Computed values

AgCNS [Pnnm], Se_{N}, substitution level 1/8 by DFT-r2SCAN => substitution energy 1.89 eV
(11-20) AgCoH6K2 surface [P-3m1], 8.4 Å thick layer by HISS => calculated smallest direct gap 3.387 eV
Ba2Bi5Ga [I4mm], Al_{Ga}, substitution level 1/4 by DFT-PBEsol (remark: doubtful) => substitution energy 0.37 eV
AlMoO6Sr2 [Fm-3m], V_{Sr} (q = 0), 40-atom host supercell by DFT-HSE06 => density of states within about 0.4 eV of the Fermi level 0.187 states/eV per atom, spin polarisation near the Fermi level 93.25 %, net spin moment of the cell 2 μB, largest spin moment on one atom 0.335 μB
Ge3La2O2Sc4 [I4/mmm] by MACE-MPA-0 (machine-learned potential) => elastic constant C44 38.91 GPa, Poisson's ratio (Hill average) 0.222, longitudinal speed of sound in a polycrystal 5.006 km/s, transverse speed of sound in a polycrystal 2.992 km/s, elastic Debye temperature 358.1 K
AgIr3Sc4 [R-3m] by DFT-HSE06 => calculated band gap 0.00 eV
CdSe3Zn2 [P3m1] by DFT (LDA) => calculated band gap 0.56 eV
(100) HgMg2S4Zn surface [I-42m], 5.7 Å thick layer by HISS+SOC => calculated band gap 3.43 eV
AgAl8Y2 [P4/mmm], V_{Al} (q = 0) (site 1 of 3), 33-atom supercell, referenced to the pure elements by DFT-r2SCAN => formation energy 1.10 eV
(001) Au3BiInSb surface [P2_1/m], 8.8 Å thick layer by DFT-PBEsol => mean distance to the nearest neighbour 2.707 Å, distance between the film's outermost nuclei 6.713 Å, shortest distance between two atoms 2.640 Å
ScAl5N6 [P3m1], neutral N interstitial, 48-atom cell by r²SCAN+D3(BJ) => net spin moment of the cell 1 μB, largest spin moment on one atom 0.290 μB
Ba2InO6Os [Fm-3m], K_{Ba}, substitution level 1/6 by DFT-HSE06 (remark: not the ground state) => calculated widest gap near the Fermi level 1.560 eV, calculated gap between filled and empty levels 0.000 eV, net spin moment of the cell 8 μB, largest spin moment on one atom 1.589 μB
LaScO3 [P21/m] by DFT-PBEsol => lowest optical phonon at the zone centre (negative if imaginary) 104.0 cm⁻¹
CuScSe4Zr [Imma], Cd_{Sc}, substitution level 1/4 by DFT-r2SCAN => lattice constant a 7.725 Å, lattice constant b 7.728 Å, lattice constant c 11.00 Å, mean distance from the doped site to its 6 nearest neighbours 2.805 Å, change in volume per atom 0.732 %
Heusler FeCo2Ge [Fm-3m], Ti substituting for Co, 1 in 16 by DFT-r2SCAN (remark: doubtful) => lattice constant a 5.725 Å, mean distance from the doped site to its 8 nearest neighbours 2.534 Å, change in volume per atom 1.114 %
Co3FeNi12 [P4/mmm] by DFT-r2SCAN => lattice constant a 3.482 Å, lattice constant c 14.10 Å